Simulation summary

We ran PET-OMat-S (machine-learned potential) on rhombohedral intermetallic Nb2Co3Ag in R-3m, rhombohedral and found that its formation energy per atom is 0.15 eV per atom.
When MnFeSiO4 in P212121 is calculated with PBE+U, the mean atomic volume is 11.7 Å³ per atom.
We ran MACE-MPA-0+D3(BJ) (machine-learned potential) on orthorhombic Sb2Se3 in Pnma, orthorhombic ([010] axis strained uniaxially by -0.75%) and found that its E_strain is 0.197 meV per atom and its stress along the uniaxial loading direction (positive for tension) is -0.307 GPa.
We ran PET-OMAD-S (machine-learned potential) on monoclinic intermetallic Ti5MoIr6 in Pm, monoclinic (ε_biax = +1.5% in the (010) plane, all other strains zero) and found that its E_strain is 9.922 meV per atom and its avg. in-plane stress (+ = tension) is 6.976 GPa.
We ran PBEsol on tetragonal intermetallic Fe3Ni2 in P4/mmm, tetragonal ((001)-plane biaxial strain: +2%) and found that its εzz (z normal to the (001) plane) is -1.956 %.
When trigonal CGa2O in P3m1, trigonal (at 10 GPa) is calculated with LAK, the mean atomic volume is 12.0 Å³ per atom.
We ran LDA on Mg3S2Se in P-3m1 (+2% biaxial strain in the (11-20) plane) and found that its lowest zone-center optical phonon frequency (negative if imaginary) is 103.6 cm^-1 and its one-third of the trace of the high-frequency dielectric tensor is 5.905.
We ran PBEsol on trigonal ordered LiCl0.5Br0.5 in P3m1, trigonal (ε_biax = +2% in the (0001) plane, all other strains zero) and found that its lowest zone-center optical phonon frequency (negative if imaginary) is 60.76 cm^-1 and its one-third of the trace of the high-frequency dielectric tensor is 2.653.